First-principles data

Task: estimate the r2SCAN result for an O atom (bonded to 1 In, 1 Ga and 1 Zn; 3.06 Å from the defect) at interstitial H (charge -1; as a hydroxyl; nearest metals Ga at 2.4 Å, Zn at 2.6 Å, In at 2.6 Å, Ga at 3.0 Å and Ga at 3.1 Å) in amorphous InGaZnO4 of low density (4.75 g/cm³) (remark: not checked against measurements; a learned potential made the glass; metals trap two of the electrons, and in HSE06 such forms are almost never as stable as charge +1; includes a lasting rearrangement of the glass; without the cell's charged background, about 0.2 eV higher per unit of positive charge; with the core hole its sign may differ).
Answer: O 1s BE shift (initial state only) vs. mean O BE of the defect-free film 0.05 eV and initial-state oxygen 1s core-electron binding energy minus that of the same atom without the defect -0.10 eV